Calculated properties

crystal; space group; method; result
TiCoBi2O6; Pm, no. 6; r²SCAN+U; average spin moment ms per Co site including the moments it induces 3 μB
GaNiNd3S7; P6_3, no. 173; DFT (r2SCAN); "Pugh's ratio B/G 1.95; longitudinal speed of sound 4.61 km/s; S-wave velocity VS 2.55 km/s; vm 2.84 km/s; Debye characteristic temperature 302 K; theoretical minimum κL 0.69 W/(m K)"
PtNi3Ca2As4; P-4m2, no. 115; hybrid DFT (HSE06); calculated energy band gap 0.00 eV
AlAg2Ca3; P4/mmm, no. 123; DFT (r2SCAN); "⟨q_Bader⟩(Ca) 1.32 e; ⟨q_Bader⟩(Ag) -1.30 e; ⟨q_Bader⟩(Al) -1.35 e"
MgW4O12; P1; r²SCAN+U; calculated density 7.63 g cm⁻³
Zn3Ru2Ca; P6/mmm, no. 191; DFT (r2SCAN); "absolute value of the nuclear quadrupole coupling constant of ruthenium 96.5 MHz; highest NQR transition frequency for Ru 28.9 MHz; Zn-site Vzz 7.77 ×10²¹ V/m²; ηQ(Zn) 0.32; absolute value of the nuclear quadrupole coupling constant of zinc 22.9 MHz; highest NQR transition frequency for Zn 6.75 MHz"
Y2Pt4Ga3Ge; P-4m2; DFT (r2SCAN); "Pt–Ga nearest-neighbor distance 2.44 Å; Pt–Ge nearest-neighbor distance 2.52 Å; Y–Pt nearest-neighbor distance 3.15 Å"
RbSbP2O8; P-3, no. 147; DFT (r2SCAN); "⟨V_Bader⟩(Rb) 27.8 Å^3; ⟨V_Bader⟩(Sb) 8.4 Å^3; ⟨V_Bader⟩(P) 2.9 Å^3; ⟨V_Bader⟩(O) 16.1 Å^3"
Ca12Bi4N3Se; Im-3m; r²SCAN+rVV10; "modulus of rigidity 39.1 GPa; Young's modulus (Y) 93.9 GPa; Poisson's ratio (μ) 0.20; calculated density 4.75 g cm⁻³; bulk modulus −V(∂P/∂V) 52.1 GPa; universal anisotropy index (5G_V/GR + KV/KR − 6) 0.03"
Ir12Fe3Mo; P4/mmm, no. 123; DFT (r2SCAN); magnetic moment 0.00 μB per atom
SnKP; R3m, no. 160; r²SCAN+rVV10; "E above hull 8 meV per atom; atomization energy per atom 3.10 eV atom⁻¹; calculated density 3.59 g cm⁻³; formation energy with SOC -0.456 eV atom⁻¹"
GaSr4As4; P4_2/nmc, no. 137; r²SCAN+rVV10; maximum ρλ over the transport axes 47.2 ×10⁻¹⁶ Ω m²
SnPu3K3S8; R-3m, no. 166; r²SCAN+rVV10; calculated energy band gap 0.00 eV
VNpLiO6; P-1, no. 2; r²SCAN+U; "absolute local spin moment on Np including SOC 0.74 μB; total spin moment M_spin with spin–orbit coupling (SOC) 0.93 μB per formula unit"
Rb3Y2PuO6; C2/m; DFT (r2SCAN); magnetic moment 0.00 μB per atom
Nb2CoCa3O9; P2_1/c, no. 14; r²SCAN+U; electron band mass 3.50 m₀